Within RPBE//r²SCAN+rVV10, the reaction O-WCl5* + NH3 → O-WCl4(NH2)* + HCl (co-reactant's ligand exchange; following O-H* + WCl6 → O-WCl5* + HCl; the grafted W is bonded to one O of the surface) on SiO₂(101) (α-cristobalite, 4.9 single silanols/nm²) (periodic cell with a 1.63 nm² cross section) (remark: not checked against measurements) is found to have an E(pre-reaction complex) − E(surface) − E(gas-phase reactant) of -0.37 eV, an E_rxn (non-interacting reactants to non-interacting products) of -0.05 eV, a reaction energy from isolated reactants to adsorbed products (before desorption) of 0.08 eV and an energy required to desorb the gaseous product of -0.12 eV.